Computed values

At the r2SCAN level, an In atom (bonded to 4 O; 3.52 Å from the defect) at an O vacancy (charge 0; the missing O was bonded to 2 In, 1 Ga and 1 Zn; nearest metals Zn at 1.8 Å, In at 1.9 Å, In at 2.7 Å, Ga at 3.3 Å and Ga at 3.5 Å) in amorphous InGaZnO4 (cooled at 270 K/ps) (remark: such values missed their lab check, which had only other elements; a learned potential made the glass; includes a lasting rearrangement of the glass) shows an indium-115 quadrupolar coupling C_Q of -139 MHz and an asymmetry η_Q of the quadrupole coupling tensor of 0.78.

At the r2SCAN + Landauer transport level, Al at the [1-10]-tilt Σ11 (113) symmetric grain boundary in fcc Rh (substituted for Rh, areal solute concentration 8.35 atoms/nm²) (remark: this method missed its lab check on pure metals' clean boundaries; may not be converged) shows an impurity-induced excess boundary resistance (resistance × area) of 0.426 fΩ m², a specific resistance of 0.620 fΩ m², a mean reflection coefficient for electrons of 59.3 % and a conductance per area from the Landauer formula of 0.9573 ×10¹⁵ S/m².

According to LDA, titanium-doped ZrO2 in the polar Pca2_1 phase, Ti on 6.25% of cation sites (zero external stress, one Zr30Ti2O64 SQS supercell, one domain, index 1 for the long axis and 3 for the polar axis, pointing along P relative to fluorite) (remark: not checked against measurements) has a piezoelectric strain coefficient d33 of -3.5 pm/V, a piezoelectric strain coefficient d31 of -2.1 pm/V, a piezoelectric strain coefficient d32 of -3.1 pm/V, a piezoelectric strain coefficient d15 of -3.5 pm/V, a piezoelectric strain coefficient d24 of 9.6 pm/V and a d33,f of a substrate-clamped film along the c axis of -5.22 pm/V.

According to LAK on r2SCAN geometries, crystalline germanium (Fd-3m) with 3.4×10²⁰ cm⁻³ of arsenic impurities occupying 0.781% of the lattice sites (neutral dopants on a regular lattice, r2SCAN cell of the dopant-free crystal, SOC off, L valley used for the CBM) (remark: not checked against measurements) has a dopant scattering strength for electrons 0.02 eV from the band edge at scattering vector 0.96 Å⁻¹, as rms matrix element times cell volume of 150 eV Å³.

At the ωB97M-V/SMD//B3LYP-D4 level, Si–O bond cleavage in Si(OSiH3)(OH)2-OSiH3 (a cluster model of SiO2) by H2SO4 in aqueous solution (explicit solvation by 3 extra waters, 1 molar etchant in preassociated form, associative channel) (remark: this method missed its lab check) shows an electronic energy change on forming the reactant complex from the isolated reactants of -55.6 kJ mol⁻¹, an E_el(TS1) − E_el(separated reactants) for Si–O bond formation with 2 H transfers of -1.9 kJ mol⁻¹, an electronic energy of INT (adduct) relative to infinitely separated reactants of -18.9 kJ mol⁻¹, an electronic energy of the silicon–oxygen bond cleavage transition state (TS2) referenced to the infinitely separated reactants of -5.8 kJ mol⁻¹ and an electronic energy of the post-reactive complex measured from the reactants at infinite separation of -28.1 kJ mol⁻¹.

According to rev-vdW-DF2//r2SCAN+rVV10, the reaction InMe3 → InMe2* + Me* (InMe3 = trimethylindium) at a full inhibitor layer of (dimethylamino)trimethylsilane (bound by SiMe3(NMe2) → SiC5H14N* + ½ H2; 2.0 per nm²), less one molecule per cell, on clean (110) facet of Mo (simulation cell cross-section 1.54 nm²) (remark: not checked against measurements; other bonds change too) has a reaction energy before product desorption, relative to the separated reactants of -3.73 eV.

According to r2SCAN + Boltzmann transport with a constant relaxation time, γ-titanium monohydride in P4_2/mmc (geometry optimized at the r²SCAN level) (remark: this method missed its lab check on Hall coefficients for a constant mean free path; the lattice has imaginary phonons at 295 K in one or more functionals; a component's sign depends on the scattering that is assumed; so anisotropic that a polycrystal's value can lie far from the mean) has a weak-field ordinary Hall coefficient at 295 K with the magnetic field along the a axis of -0.152 ×10⁻¹⁰ m³/C, an ordinary part of the weak-field Hall coefficient at 295 K for H//c (R_H < 0 if electron-like) of 1.64 ×10⁻¹⁰ m³/C and an orientation-averaged normal Hall coefficient at 295 K (low field, negative for n-type conduction) of 0.444 ×10⁻¹⁰ m³/C.

At the rev-vdW-DF2//r2SCAN+rVV10 level, the etch step *ReCl3 + *Cl → ReCl4(g) (the Re is an adatom, and takes Cl from the terrace) on Re(0001) + 1.0 Cl nm⁻² (terrace) (1.05 nm^2 surface supercell) (remark: not checked against measurements; a higher saddle may lie on the way) shows an activation energy of 0.68 eV and a reverse barrier from the adsorbed products of 0.16 eV.

According to r2SCAN, an O atom (bonded to 1 In, 1 Ga and 2 Zn; 3.87 Å from the defect) at interstitial H (charge -1; as H on metal; nearest metals Ga at 1.6 Å, Zn at 2.1 Å, Ga at 2.7 Å, Ga at 3.1 Å and Ga at 3.2 Å) in non-crystalline In–Ga–Zn oxide with [In]:[Ga]:[Zn] = 1:2:1 (remark: such values missed their lab check; a learned potential made the glass; usually not the lowest form at this charge; includes a lasting rearrangement of the glass) has a ¹⁷O quadrupole coupling C_Q (eQV_zz/h) of -2.57 MHz and an asymmetry η_Q of the quadrupole coupling tensor of 0.63.

According to transition-state theory on rev-vdW-DF2//r2SCAN+rVV10, the reaction O-H* + Ru(EtCp)2 → O-Ru(EtCp)* + EtCpH (Ru(EtCp)2 = bis(ethylcyclopentadienyl)ruthenium) at a full inhibitor layer of dichlorodimethylsilane (bound by SiMe2Cl2 + H* → SiC2H6Cl* + HCl; 2.8 per nm²), less one molecule per cell, on amorphous SiO2 with 4.1×10¹⁴ OH/cm² (lateral cell area 1.45 nm², under 10 Pa of gas) (remark: not checked against measurements; one patch of a glass that a learned potential made; the slab has a lower form; with estimated vibrations) has a log10 of the net turnover frequency in s⁻¹ at 150 °C, neglecting competing reactions of -24.6, a log10 of the net turnover frequency in s⁻¹ at 250 °C, neglecting competing reactions of -20.6 and a log10 of the net turnover frequency in s⁻¹ at 350 °C, neglecting competing reactions of -17.8.

At the RPBE on rescaled r2SCAN geometries level, the Ti-H pair (Ti on Cu's site and interstitial H) in Cu in Fm-3m (108-site supercell) (remark: not checked against measurements; only an order of magnitude, with no vibrational entropy) shows a base-10 logarithm of the mass-action constant for pair formation at 100 °C (dilute solution, concentrations per host atom) of 2.7 and a base-10 logarithm of the mass-action constant for pair formation at 400 °C (dilute solution, concentrations per host atom) of 2.1.

At the r2SCAN level, an O atom (bonded to 1 In, 1 Ga and 1 Zn; to 2 In, 1 Ga and 1 Zn without the defect; 3.05 Å from the defect) at an O vacancy holding one H (charge -1; as H on metal; the missing O was bonded to 1 In, 1 Ga and 2 Zn; nearest metals Zn at 1.9 Å, Ga at 1.9 Å, Zn at 2.4 Å, In at 3.2 Å and Ga at 3.4 Å) in non-crystalline In–Ga–Zn oxide with [In]:[Ga]:[Zn] = 3:1:2 (remark: such values missed their lab check; a learned potential made the glass; it may ionize in a larger cell; metals trap two of the electrons, and in HSE06 such forms are almost never as stable as charge +1) shows a ¹⁷O quadrupole coupling C_Q (eQV_zz/h) of 4.11 MHz and an asymmetry η_Q of the quadrupole coupling tensor of 0.59.

At the binary-encounter-Bethe (BEB) theory on Hartree-Fock orbitals with an ωB97M-V threshold level, gaseous CH2=CMeCOOMe (name: methyl methacrylate) shows a maximum total electron ionization cross section σ_max of 13.7 Å².

At the r2SCAN with HSE06 band edges level, the tantalum interstitial (Ta_i) in corundum (alumina) (dopant-favourable growth limit, μ_Ta − μ_Ta(elemental) = 0 eV) (remark: a lower state may be missing; an unsure finite-size correction; not checked against measurements) shows a defect formation energy at the valence band maximum (q = +3) of -3.93 eV.

At the ωB97M-V/SMD//B3LYP-D4 with no outer waters level, [CrF4(OH)(H2O)]²⁻ in aqueous solution (octahedral, spin multiplicity 4) shows a Cr–F Wiberg bond index (min) of 0.39, a largest Cr–F Wiberg bond order of 0.40, a Cr–hydroxido Wiberg BO of 0.54 and a Cr–OH2 Wiberg bond index of 0.20.

At the rev-vdW-DF2 level, CH2CCH adsorbed on Si-terminated PtSi(011) (axes b < a < c) shows a shortest C-Si distance (adsorbate C, surface Si) of 1.86 Å, a shortest C-Pt distance (adsorbate C, surface Pt) of 2.33 Å, a max. C-H bond length (adsorbate) of 1.10 Å and a d_max(C-C) within the adsorbate of 1.49 Å.

At the r2SCAN-D4//ωB97X-D3(BJ) level, the gas-phase dissociative ionization e⁻ + NMe → N⁺ + CH3 + 2 e⁻ (remark: not checked against measurements) shows a 0 K thermochemical threshold energy of 17.94 eV.

According to HSE06, Re_Zr point defect in suspended monolayer 1T-ZrSe2 (remark: a charge is only barely stable) has a stable defect charge q (E_F = midgap) of 0.00 e, a maximum stable charge state of 0.00 e and a q_min (stable charge states) of -1 e.

At the r2SCAN molecular dynamics level, the recoil ejection of N from the surface of clean AlN(10-10) surface (N bonded to 4 Al atoms of the slab and 0.84 Å lower than the highest atom, initial velocity along the outward normal, 0.93 nm² supercell, T = 0 K) (remark: not checked against measurements) shows an outward E_kin of N after escape (estimate for 12.51 eV recoil) of 0.23 eV and an outward E_kin of N after escape (estimate for 14.52 eV recoil) of 2.85 eV.

According to B3LYP-D4/C-PCM, the aqueous oxidation of the Ge-Ge bond of GeH(GeH3)F-GeH3 (a cluster model of germanium) by peracetic acid (3 further explicit waters, etchant at 1 mol/L, multistep oxidation) (remark: this method missed its lab check; ωB97M-V's barriers for Ge and SiGe are far above those from measured etch rates) has a Gibbs free energy at 25 °C of the upper point relative to the lower point (points taken from the ωB97M-V barrier) of 102.8 kJ mol⁻¹.

At the a collision-limit estimate on r2SCAN-D4//PBE0-D3(BJ) level, the gas-phase reaction SiH2(NH3) → SiH2 + NH3 (remark: not checked against measurements) shows an upper bound on log10(k∞/s⁻¹) at 200 °C of 3.5, an upper bound on log10(k∞/s⁻¹) at 300 °C of 5.8 and an upper bound on log10(k∞/s⁻¹) at 400 °C of 7.4.

According to r2SCAN, indium on the gallium site (InGa) in wurtzite gallium nitride (q = 0) (remark: such values missed their lab check, which had only other elements) has an initial-state Ga 2p core-level binding-energy shift relative to the perfect crystal, averaged over 10 atoms 3.2 Å from the defect center of -0.02 eV and a Ga 2p E_B(defective) − E_B(pristine) in the initial-state picture for an atom 5.2 Å from the defect centre of 0.05 eV.

According to PBE0-D3(BJ)//ωB97X-D3(BJ), the gas-phase dissociation GaCl2(PH3) → GaCl2 + PH3 (remark: not checked against measurements) has a BDE(0 K) of 0.51 eV.

According to r2SCAN+rVV10, wurtzite GaN with 16.7% Ca and 8.33% Ta on the cation sublattice (stress-free, Ga36Ca8Ta4N48 SQS supercell, one configuration) has a crystallographic density of 5.871 g/cm3, an effective polar phonon frequency perpendicular to the c axis of 498 cm^-1 and an effective polar phonon frequency along c of 462 cm^-1.

According to HSE06 on r2SCAN geometries, an O atom (bonded to 3 In and 1 Ga; 3.02 Å from the defect) at interstitial H (charge +1; as a hydroxyl; nearest metals Ga at 2.4 Å, In at 2.6 Å, In at 2.9 Å, In at 2.9 Å and In at 3.1 Å) in amorphous In-Ga-Zn oxide (In:Ga:Zn = 3:2:1) (remark: such values missed their lab check; a learned potential made the glass; includes a lasting rearrangement of the glass) has a ¹⁷O quadrupole coupling C_Q (eQV_zz/h) of -2.92 MHz.

According to r2SCAN+rVV10, the etch step HCl(g) → Cl (on 1 Ga) + H (on 1 F) (HCl splitting its H-Cl bond, starting over Ga and O) on fluorinated β-Ga2O3(010), with 2.9 terminal F and 8.7 bridging F per nm² (supercell cross-section 1.37 nm²) (remark: the path only exchanges a proton, and ends with the molecule whole; the surface is metastable, as it has a lower form) has a chlorine–hydrogen separation in the transition state for the bond that breaks of 1.46 Å and a TS imaginary frequency (lower bound) of 414 cm^-1.

At the transition-state theory on r2SCAN+rVV10 level, WF6 adsorbed on a full inhibitor layer of bis(dimethylamino)dimethylsilane (bound by SiMe2(NMe2)2 → SiC4H12N* + C2H6N*; 1.1 per nm²), less one molecule per cell, on clean TiN(100) (lateral cell area 1.78 nm², under 10 Pa of gas) (remark: not checked against measurements; its electronic state is in doubt; with estimated vibrations) shows a log10 of the equilibrium fractional coverage by the intact molecule at 400 °C, ignoring reactions of 0.0.

At the PBEsol + Boltzmann transport with a constant mean free path level, LaAl4 in I4/mmm (geometry optimized at the r²SCAN level) (remark: not checked against measurements) shows a transverse orbital magnetoresistance ratio averaged over three axes for field times mean free path of 100 T nm of 1.6 %, a transverse orbital magnetoresistance ratio averaged over three axes for field times mean free path of 1000 T nm of 35 %, an orbital magnetoresistance with field parallel to current (average of three axes, B times mean free path = 100 T nm) of 0.67 % and an orbital magnetoresistance with field parallel to current (average of three axes, B times mean free path = 1000 T nm) of 14 %.

At the r2SCAN+rVV10 level, an F atom (bonded to Si of the surface; one of 3 alike) of reacted ClF3 (split into Cl (on Si) and 3 × F (on Si)) on adsorbate-free Si(100) with buckled Si-Si dimers in a p(2×2) arrangement (areal coverage of 0.85 per square nanometer) (remark: other products may be lower) shows a bond length between adsorbate F and surface Si of 1.61 Å and a perpendicular height above the outermost heavy atom of the adsorbate-free substrate of 1.2 Å.

At the r2SCAN ΔSCF level, a pair made of a germanium vacancy and phosphorus at a substitutional site (VGe–PGe) in diamond-cubic germanium in Fd-3m (at the measured lattice, charge -1, atom: P with 3 Ge at 2.38 Å, part of the defect) (remark: such values missed their lab check, which had only other elements; the ground state's spin is unsure; one k-point can split like atoms by about 0.3 eV) shows a P 2p core-level shift with respect to P_Ge in the +1 charge state of -1.30 eV, an initial-state component of the P 2p XPS chemical shift, referenced to phosphorus substituting for germanium in the +1 charge state of -1.40 eV and a final-state relaxation contribution to the P 2p BE shift (reference: P on the Ge sublattice at charge +1) of 0.10 eV.

At the RPBE + dilute-defect thermodynamics level, Al2La in Fd-3m (0.2 at.% excess La) (remark: the same calculation in r2SCAN missed its lab check on diffusion in compounds) shows a sum of effective vacancy formation energy and migration energy for diffusion via Al vacancies at 300 °C of 1.50 eV, a sum of effective vacancy formation energy and migration energy for diffusion via La vacancies at 300 °C of 2.99 eV, an apparent diffusion activation energy at 300 °C, Al antisite–vacancy complex mechanism, formation plus migration of 7.09 eV, an apparent diffusion activation energy at 300 °C, La antisite–vacancy complex mechanism, formation plus migration of 1.49 eV, an effective E_a of diffusion by the divacancy mechanism at 300 °C, sum of formation and migration energies of 3.68 eV and an Arrhenius activation energy of diffusion by Al interstitials at 300 °C, including defect formation and migration of 3.55 eV.

At the optB88-vdW on rev-vdW-DF2 geometries level, an ordered monolayer of the thiol C10H5F17S (R-SH → RS* + H*, R = 1H,1H,2H,2H-perfluorodecyl, H* on a surface anion) on bare monoclinic WO3(001) substrate (molecules packed at 1.84 per nm², 1 to a cell) (remark: not checked against measurements; protons moved, so the layer isn't quite the equation's product) shows a per-molecule reaction energy ΔE_r (from the uncoated surface and gaseous reactant, ΔE_r < 0 favorable) of -2.19 eV.